Computed values

Task: estimate the optB88-vdW result for a neutral tin vacancy defect (6-fold site) in As₃Sn₄ (space group R-3m, rhombohedral) (tin-rich, 28 atoms/cell) (remark: doubtful: it includes the strain energy of another functional's geometry).
Answer: formation enthalpy 0.90 eV

Q: What does r²SCAN give for a neutral silicon-on-lead antisite defect (site 1 of 2) in O₈Pb₆Si (space group P6₃mc, hexagonal) (30-atom supercell, elemental reference states) (remark: doubtful: it includes the strain energy of another functional's geometry)?
A: The formation enthalpy is -0.74 eV.

Task: estimate the GGA-PBE result for a neutral sulfur vacancy defect (site 1 of 3) in ordered CdS₀.₇₅Se₀.₂₅ (space group P3m1, trigonal) (32-atom supercell, elemental reference states).
Answer: formation enthalpy 2.69 eV

Task: estimate the r²SCAN result for a neutral ruthenium vacancy defect in SRO (space group Cmcm, orthorhombic) (30-atom supercell, elemental reference states) (remark: doubtful: it includes the strain energy of another functional's geometry).
Answer: formation enthalpy 3.18 eV

Task: estimate the DFT-LDA result for a neutral magnesium-on-zinc antisite defect (site 4 of 4) in CdMgO₆Zn₄ (space group P3m1, trigonal) (36-atom supercell, elemental reference states) (remark: doubtful: it includes the strain energy of another functional's geometry).
Answer: formation enthalpy -2.18 eV

Q: What does rev-vdW-DF2 give for a neutral Bi-on-Te antisite (next to 3 Bi) in SnBiSbTe4 (space group R3m) (28-atom cell, from the pure elements)?
A: The formation enthalpy is 0.56 eV.

Task: estimate the PET-OMAD-S (machine-learned potential) result for a neutral selenium vacancy defect in ordered CdS₀.₂₅Se₀.₂₅Te₀.₅ (space group R3m, rhombohedral) (32-atom supercell, elemental reference states).
Answer: formation enthalpy 2.64 eV

Task: estimate the rev-vdW-DF2 result for a neutral rhenium-on-tin antisite defect (site 1 of 2) in MoReS₈Sn₂ (space group Pmm2, orthorhombic) (24-atom supercell, elemental reference states).
Answer: formation enthalpy -0.45 eV

Task: estimate the GGA-PBE result for a neutral titanium-on-zirconium antisite defect in NTiZr (space group Pmn2₁, orthorhombic) (24-atom supercell, elemental reference states).
Answer: formation enthalpy -0.02 eV

Task: estimate the GGA-PBE result for a neutral beryllium-on-phosphorus antisite defect in AsBeK₄P (space group R3m, rhombohedral) (28-atom supercell, elemental reference states).
Answer: formation enthalpy 4.47 eV

Task: estimate the GGA-PBEsol result for a neutral manganese vacancy defect in quaternary Heusler CoFeMnSi (32-atom supercell, elemental reference states) (remark: doubtful: it includes the strain energy of another functional's geometry).
Answer: formation enthalpy 0.49 eV

Task: estimate the GGA-PBE result for a neutral carbon vacancy defect in 211 MAX phase AlCNb₂ (32-atom supercell, elemental reference states).
Answer: formation enthalpy 2.51 eV

Task: estimate the GGA-PBEsol result for a neutral tellurium vacancy defect in Li₃Te₃Tl (space group Pm-3m, cubic) (28-atom supercell, elemental reference states).
Answer: formation enthalpy -0.20 eV

Q: What does DFT-LDA give for a neutral molybdenum-on-phosphorus antisite defect in MoNiP₂ (space group P6₃/mmc, hexagonal) (32-atom supercell, elemental reference states) (remark: doubtful: it includes the strain energy of another functional's geometry)?
A: The formation enthalpy is 3.60 eV.

Q: What does RPBE give for a neutral H interstitial in rutile GeO2 (space group P42/mnm) (24-atom cell, Ge-rich) (remark: doubtful: it includes the strain energy of another functional's geometry)?
A: The formation enthalpy is 2.28 eV.

Q: What does BLYP give for a neutral sulfur vacancy defect (site 3 of 5) in ordered HfSnS₃.₅Te₀.₅ (space group Cm, monoclinic) (24-atom supercell, elemental reference states) (remark: doubtful: it includes the strain energy of another functional's geometry)?
A: The formation enthalpy is 0.91 eV.